a mean-field microkinetic model on rev-vdW-DF2 (worse than guessing on published processes) gives thermal-mode ALD of Al$_3$Ta, step 1 TaI$_5$, step 2 Al(C$_2$H$_5$)$_3$, on the Al-terminated Al$_3$Ta(110) growth surface (doses: 10 Pa for 2 s then 100 Pa for 10 s, with 5 s purges) (remark: this model missed its lab check; growth from the precursor alone may be false; whether it grows is reversed if a metal atom can join or leave the film with one halogen; by-products leave only because the model's crowding weakens their binding; growth, off the film's composition; the co-reactant alone keeps depositing its own metal; the outcome rests on a by-product's vapour pressure, which is very unsure) a net growth per cycle (GPC) of Al at 200 °C of 17 atoms/nm² and a net growth per cycle (GPC) of Ta at 200 °C of 2.6 atoms/nm².

transition-state theory on r2SCAN+rVV10 (no better than guessing on published processes) predicts that the initial uptake of RuO4 after the inhibitor N,N-dimethylaniline (100 Pa; a layer with a one-molecule gap in each cell wherever it stays) on bare ruthenium(0001) versus amorphous SiO$_2$, OH coverage 4.1 nm⁻² (precursor supplied at 10 Pa) (remark: this method missed its lab check on sticking probabilities; first steps on ideal surfaces, not a film's selectivity; one patch of a glass that a learned potential made; the limits are for a further step that takes 1 s or no time; the slab has a lower form; this approach missed its lab check on selectivity; uptake on Ru(0001) may be too high) has a lower limit of the common logarithm of the Ru(0001)-to-SiO$_2$ uptake-rate ratio at 150 °C of 11.3, a lower limit of the common logarithm of the Ru(0001)-to-SiO$_2$ uptake-rate ratio at 250 °C of 10.0, a lower limit of the common logarithm of the Ru(0001)-to-SiO$_2$ uptake-rate ratio at 350 °C of 9.1, an upper bound for the uptake rate on Ru(0001) relative to that on SiO$_2$, as log10, at 150 °C of 23.4, an upper bound for the uptake rate on Ru(0001) relative to that on SiO$_2$, as log10, at 250 °C of 22.0 and an upper bound for the uptake rate on Ru(0001) relative to that on SiO$_2$, as log10, at 350 °C of 21.1.

ωB97M-V//r2SCAN+rVV10 with a CCSD(T) cluster correction gives the reaction SiH2Cl2(g) + H* → SiHCl2* + H2(g) (exchange with a surface group; the two bonds swap partners) at a surface Ge atom on hydrogen-passivated germanium (001) surface with 2×1 periodicity (surface cell area 2.56 nm²) (remark: not checked against measurements) a ΔE$_{ads}$ before reaction (negative if bound) of -0.33 eV, an energy of reaction between isolated reactants and isolated products of -0.45 eV, a reaction energy to the adsorbed product state, referenced to the separated reactants, before desorption of -0.55 eV and an E$_{des}$ (product) of 0.10 eV.

ωB97M-V//ωB97X-D3(BJ) (ωB97X-V for some structures) gives the post-reaction complex for the gas-phase ligand metathesis WOF₄ + AlCl₃ → WOClF₃ + AlCl₂F (in the singlet electronic state) (remark: not checked against measurements) a ΔH(298 K) relative to separated reactants of -126.3 kJ/mol.

LAK + Boltzmann transport with a constant mean free path gives YRe2 [P63/mmc] (r2SCAN structure) (remark: the same calculation in r2SCAN missed its lab check; the mean Hall coefficient's sign depends on the scattering that is assumed) a 295 K ordinary Hall coeff. (low field, B along a, − for electrons, + for holes) of -2.47 ×10⁻¹⁰ m³/C, an ordinary Hall coefficient R$_0$ in the low-field limit (T = 295 K, H ∥ c, negative for electrons) of 1.09 ×10⁻¹⁰ m³/C and a direction-averaged ordinary low-field Hall coefficient R$_H$ at 295 K (negative for electrons) of -1.28 ×10⁻¹⁰ m³/C.

transition-state theory on RPBE//r2SCAN+rVV10 gives the reaction SiH3* + H* → SiH2* + H2(g) (elimination from an adsorbed fragment; the group's H leaves with the other site's H) at two bonded surface atoms (Si-SiH3 and Si-H) on otherwise hydrogen-terminated Si(110) surface (surface cell area 1.25 nm²) (remark: not checked against measurements) a decadic logarithm of the kinetic constant for passing over the barrier, k in s⁻¹, at 400 °C of -5.4, a decadic logarithm of the kinetic constant for passing over the barrier, k in s⁻¹, at 600 °C of -1.2, a decadic logarithm of the kinetic constant for passing over the barrier, k in s⁻¹, at 800 °C of 1.5 and a decadic logarithm of the kinetic constant for passing over the barrier, k in s⁻¹, at 1000 °C of 3.3.

scalar-relativistic LDA gives a single gas-phase pair of neutral Al atoms (lowest-lying state found, central collision (b = 0), energy in the centre-of-mass frame) (remark: not checked against measurements) a minimum interatomic separation R$_{min}$ in a collision at 1000 eV of 0.3659 Å and a minimum interatomic separation R$_{min}$ in a collision at 3000 eV of 0.2253 Å.

harmonic transition-state theory on optB88-vdW//rev-vdW-DF2 gives the reaction CH2C(CH)CH2O* → CH2C(C)CH2O* + H* on Ru(10-15) (remark: the same calculation in rev-vdW-DF2 missed its lab check on barriers) a log10 of the forward rate constant in s⁻¹ at 200 °C of 12.7, a log10 of the forward rate constant in s⁻¹ at 300 °C of 12.9, a log10 of the forward rate constant in s⁻¹ at 400 °C of 13.0 and a common logarithm of the rate constant of the back reaction in s⁻¹ per site, at 300 °C and unit coverages of 5.4.